{"formula": "rhombohedral InGa4N2As3", "sg": "#160", "case": "(11-20) facet, film thickness 3.7 Å", "xc": "DFT-r2SCAN", "electron affinity [eV]": 3.59}
{"formula": "wolframite-type InVO4", "case": "In-site Zr, on 1 of 4 sublattice sites", "xc": "DFT-HSE06", "remark": "doubtful", "calculated widest gap near the Fermi level [eV]": 1.695}